Simulation summary

Formula; Space group; Case; Theory; Result
alpha-GaN; -; Mn-Cd pair (MnGa–CdGa), charge +1, spin 1, about Cs symmetry, nucleus: Ga with 4 N at 1.92 to 2.02 Å, 3.19 Å from the atom with the most spin, mean of 2 alike; PBEsol on HSE06 geometries; "CQ(⁶⁹Ga) 22.3 MHz; integrated spin magnetization in the atom's Voronoi volume 0.010 electrons"
alpha-quartz SiO2; P3221, no. 154; S-Ga pair (SO–GaSi), charge +2, spin 1/2, about C1 symmetry, nucleus: Ga with 4 O at 1.74 to 2.01 Å, part of the defect, 3.6 Å from the atom with the most spin; HSE06 hybrid DFT; "CQ(⁶⁹Ga) 64.5 MHz; EFG asymmetry parameter η 0.84; integrated spin magnetization in the atom's Voronoi volume 0.000 electrons"
beta-Ga2O3; -; vacancy-In pair (VGa–InGa), charge -2, spin 1/2, on the Ga site with 4 O at a mean 1.84 Å and the Ga site with 6 O at a mean 2.00 Å, about Cs symmetry, nucleus: Ga with 4 O at 1.83 to 1.87 Å, 4.29 Å from the atom with the most spin; DD-PBE0 on HSE06 geometries; "CQ(⁶⁹Ga) 14.4 MHz; integrated spin magnetization in the atom's Voronoi volume 0.000 electrons"
monoclinic ZrO2; P21/c; Ga on Zr's site next to Ta on Zr's site, charge -1, spin 1/2, about C1 symmetry, nucleus: Ga with 6 O at 1.92 to 2.23 Å, part of the defect, 3.71 Å from the atom with the most spin; PBEsol on HSE06 geometries; "CQ(⁶⁹Ga) 10.2 MHz; integrated spin magnetization in the atom's Voronoi volume 0.003 electrons"
rutile SnO2; P42/mnm, no. 136; Ga-Ga pair (GaSn–GaSn), charge -1, spin 1/2, about Cs symmetry, nucleus: Ga with 6 O at 1.94 to 2.17 Å, part of the defect, 2.17 Å from the atom with the most spin; PBEsol on HSE06 geometries; "CQ(⁶⁹Ga) 9.11 MHz; integrated spin magnetization in the atom's Voronoi volume -0.006 electrons"